{"compound": "Na4UO5", "space_group": "I4/m", "system": "+2.25% uniaxial strain along [001]", "method": "DFT-PBEsol", "εs": 12.3}